compound; symmetry; system; method; remark; result
monoclinic Ta₂Y₂C₃; C2/m; (001)-oriented surface, thickness t = 10.9 Å; HSE06; -; density of states N(E) averaged over approximately E_F ± 0.2 eV 0.286 states/eV per atom
monoclinic Ru₂Zr₃Si₄; C2/m; (010)-oriented surface, thickness t = 8.0 Å; mBEEF; -; density of states N(E) averaged over approximately E_F ± 0.2 eV 0.638 states/eV per atom
cubic IrFeRuSi; F4̄3m; (110)-oriented surface, thickness t = 8.3 Å; vdW-DF-cx; -; "density of states N(E) averaged over approximately E_F ± 0.2 eV 0.850 states/eV per atom; degree of spin polarisation around E_F -1.07 %; largest local spin magnetic moment μ_spin 3.183 μB"
rhombohedral Pd₃RhAs₈; R3̄; (0001)-oriented surface, thickness t = 3.5 Å; LDA; -; density of states N(E) averaged over approximately E_F ± 0.2 eV 0.437 states/eV per atom
tetragonal Co₃WTi₄; P4/mmm; -; HSE06; -; density of states N(E) averaged over approximately E_F ± 0.2 eV 0.633 states/eV per atom
HfAg3; P4/nmm; (100) surface, 4.8 Å film; SG4; -; density of states N(E) averaged over approximately E_F ± 0.2 eV 0.587 states/eV per atom
ZrCuGeAs; P4/nmm; (100) surface, 3.7 Å film; PBEsol; -; density of states N(E) averaged over approximately E_F ± 0.2 eV 0.523 states/eV per atom
trigonal Cu₃Ca₂; P3̄m1; -; PBEsol; -; density of states N(E) averaged over approximately E_F ± 0.2 eV 0.530 states/eV per atom
tetragonal Cu₃Ag₂; I4/mmm; (101)-oriented surface, thickness t = 8.2 Å; PBEsol; -; density of states N(E) averaged over approximately E_F ± 0.2 eV 0.349 states/eV per atom
rhombohedral AlGa₄N₂As₃; R3m; -; PBEsol; -; density of states N(E) averaged over approximately E_F ± 0.2 eV 0.075 states/eV per atom
orthorhombic Ni₃V; Pmmn; (100)-oriented surface, thickness t = 8.1 Å; HSE06; -; density of states N(E) averaged over approximately E_F ± 0.2 eV 0.565 states/eV per atom
GaNiFe₂ inverse Heusler alloy; -; -; r²SCAN; -; "density of states N(E) averaged over approximately E_F ± 0.2 eV 0.480 states/eV per atom; ⟨v_F⟩ 4.507 10⁵ m/s; degree of spin polarisation around E_F -22.98 %; largest local spin magnetic moment μ_spin 2.871 μB"
orthorhombic TcUC₂; Pnma; (001)-oriented surface, thickness t = 5.5 Å; MS-PBEl; -; density of states N(E) averaged over approximately E_F ± 0.2 eV 1.324 states/eV per atom
rhombohedral Co₃Fe; R3̄m; -; r²SCAN; -; "density of states N(E) averaged over approximately E_F ± 0.2 eV 0.717 states/eV per atom; ⟨v_F⟩ 4.146 10⁵ m/s; degree of spin polarisation around E_F -64.44 %; largest local spin magnetic moment μ_spin 2.842 μB"
HfIn2; Cmmm; (010) surface, 13.5 Å film; AM05; -; density of states N(E) averaged over approximately E_F ± 0.2 eV 0.415 states/eV per atom
tetragonal La₂MgCa; P4mm; (110)-oriented surface, thickness t = 7.8 Å; PBEsol; doubtful; density of states N(E) averaged over approximately E_F ± 0.2 eV 1.313 states/eV per atom
orthorhombic Mn₂La₃N₅; Immm; (100)-oriented surface, thickness t = 3.6 Å; PBEsol+SOC; not the ground state; "density of states N(E) averaged over approximately E_F ± 0.2 eV 0.310 states/eV per atom; largest local spin magnetic moment μ_spin 3.317 μB; largest single-atom μ_orb (magnitude) 0.019 μB"
tetragonal Al₄AuSc₅; P4/mmm; (110)-oriented surface, thickness t = 7.1 Å; HSE06; -; density of states N(E) averaged over approximately E_F ± 0.2 eV 0.607 states/eV per atom
half-Heusler RuHfSb; -; -; r2SCAN+SOC; -; "density of states N(E) averaged over approximately E_F ± 0.2 eV 1.168 states/eV per atom; ⟨v_F⟩ 3.033 10⁵ m/s"
tetragonal Ga₃PdIr₂; P4/mmm; (101)-oriented surface, thickness t = 8.4 Å; HSE06; -; density of states N(E) averaged over approximately E_F ± 0.2 eV 0.239 states/eV per atom
tetragonal AgHfGe₂; P4/nmm; (100)-oriented surface, thickness t = 3.8 Å; r2SCAN+SOC; -; density of states N(E) averaged over approximately E_F ± 0.2 eV 0.536 states/eV per atom
tetragonal Cd₂Hg; I4/mmm; (001)-oriented surface, thickness t = 17.3 Å; r²SCAN; doubtful; density of states N(E) averaged over approximately E_F ± 0.2 eV 0.424 states/eV per atom
Mg2PtAl; P63/mmc; -; HSE06; -; density of states N(E) averaged over approximately E_F ± 0.2 eV 0.247 states/eV per atom
InZn₂La; -; (001)-oriented slab, ca. 8 Å thick, in the ordered crystal's own setting; LDA; -; density of states N(E) averaged over approximately E_F ± 0.2 eV 0.687 states/eV per atom